DFT results

r²SCAN predicts that RbKHfO3 [C2/c] has a distance between the nearest hafnium and oxygen atoms of 1.92 Å, a distance between the nearest potassium and oxygen atoms of 2.60 Å and a distance between the nearest rubidium and oxygen atoms of 2.98 Å.

r²SCAN+rVV10 gives Na2PaBr6 [P-31c] an average QTAIM atomic volume of Na of 9.5 Å3, an average QTAIM atomic volume of Pa of 20.7 Å3 and an average QTAIM atomic volume of Br of 41.1 Å3.

r²SCAN+rVV10 predicts that La4PtAsTe2 [P2/m] has a mean energy of the filled tellurium 5p states measured from the Fermi level of -3.39 eV.

r²SCAN predicts that La3Mg4Ge4 [Immm] has an elastic tensor component C44 of 33.7 GPa, an elastic tensor component C55 of 43.1 GPa and an elastic tensor component C66 of 44.6 GPa.

HSE06 gives TaO(AsO4) [P4/n] a calculated direct band gap of 5.65 eV, a calculated SOC-corrected band gap of 5.35 eV and a calculated minimum direct band gap with spin-orbit coupling of 5.62 eV.

r²SCAN gives Pt6Cu5Si [Immm] a calculated SOC-corrected band gap of 0.00 eV.

HSE06 gives YAgTe2 [R-3m] a calculated band-gap energy of 1.7 eV.

r²SCAN gives La3RhO7 [Cmcm] a principal EFG component V_zz at the Rh site of 13.7 ×10²¹ V/m² and a η_Q(Rh) of 0.95.

r²SCAN+rVV10 gives Y6SnSi2Te3 [C2/m] a number of 4d electrons per yttrium atom in filled states of 2.0, a mean energy of the filled yttrium 4d states measured from the Fermi level of -2.37 eV, a number of 5s electrons per tin atom in filled states of 1.4, a mean energy of the filled tin 5s states measured from the Fermi level of -6.98 eV, a number of 5p electrons per tin atom in filled states of 3.2 and a mean energy of the filled tin 5p states measured from the Fermi level of -1.29 eV.

HSE06 predicts that Sr3InSn3 [C2/m] has a calculated band-gap energy of 0.0 eV.

r²SCAN gives Hf4AgIn [Cmmm] an elastic tensor component C44 of 71.2 GPa, an elastic tensor component C55 of 81.8 GPa and an elastic tensor component C66 of 72.6 GPa.

r²SCAN gives NiCuAu6 [I4/mmm] a reflectance at 450 nm of 56 %, a reflectance at 550 nm of 65 %, a reflectance at 633 nm of 72 % and a reflectance at 650 nm of 73 %.

r²SCAN predicts that Y2TiRh5B2 [P4/mbm] has a mean imaginary dielectric constant ε₂ due to interband transitions at wavelengths of 800 to 2500 nm of 33.

r²SCAN+rVV10 gives Ba2AuP [R3m] an incompressibility of 29 GPa.

r²SCAN+U gives Cu5Cr2O10 [P-1] an average QTAIM atomic volume of Cu of 10.7 Å3, an average QTAIM atomic volume of Cr of 7.5 Å3 and an average QTAIM atomic volume of O of 13.3 Å3.

r²SCAN+U shifted to the HSE06 gap predicts that Li2MgVF6 [R3] has a long-wavelength limit of the optical refractive index n_∞ of 1.44, an electronic part of the relative permittivity (ε_el) of 2.07, a refractive index n (λ = 589 nm) of 1.45, a birefringence Δn at long wavelengths of 0.000, a birefringence (λ = 589 nm) of 0.000 and an Abbe number (ν_d) of 96.